Compound; Space group; System; Functional; Remark; Result
Mg3P2 (magnesium phosphide); P-3m1, trigonal; (10-11) slab, 12.5 Å slab; LAK; doubtful: it includes the strain energy of another functional's geometry; E_surf 0.96 J m⁻²
Pb6S5Se (010); C2/m, monoclinic; 6.3 Å slab; GGA-PBEsol; -; E_surf 0.65 J m⁻²
ScTe2Sb3Se; R3m; (11-20) surface, 10.4 Å film; MACE-MPA-0 (machine-learned potential); -; E_surf 0.06 J m⁻²
MoRu; P-6m2; (11-20) surface, 4.1 Å film; GGA-PBE; doubtful: it includes the strain energy of another functional's geometry; E_surf 2.61 J m⁻²
Bi6SeS2Te6; -; atomically thin sheet; GGA-PBEsol; -; CBM depth below vacuum 4.57 eV
ordered W0.5Mo0.5Al5; P312, trigonal; W_Al^{×} (site 5 of 5), cell size N_atoms = 36; GGA-PBE; -; "mean outward relaxation of the nearest neighbours around the defect -0.019 Å; largest displacement of a host atom 0.051 Å"
WMo2S6; Cm, monoclinic; -; HSE06@PBE; -; calculated minimum direct band gap 1.472 eV
Pt2STe2Se; P3m1; -; r2SCAN+rVV10; doubtful: it includes the strain energy of another functional's geometry; E_f -0.41 eV/atom
ordered HgS0.5Se0.5; P3m1, trigonal; V_Hg^{×} (next to 1 S and 3 Se), vs. pure elements, 36 atoms/cell; SevenNet-l3i5 (machine-learned potential); -; energy of formation 1.21 eV
Hg3Zn2CdS3Se3; P31m; (10-10) surface, 12.4 Å film; GGA-PBEsol; -; calculated minimum direct band gap 0.986 eV
Zr3NbN4; Cmmm; C substituting for N (next to 1 Nb and 5 Zr), 1 in 16; PET-MAD-S 1.6 (machine-learned potential); -; substitutional energy 1.17 eV
KPt2S3; R-3m, rhombohedral; Pt_S^{×}, cell size N_atoms = 24; GGA-PBEsol; -; "calculated largest energy gap near the Fermi level 1.137 eV; calculated highest occupied to lowest unoccupied eigenvalue gap 1.137 eV"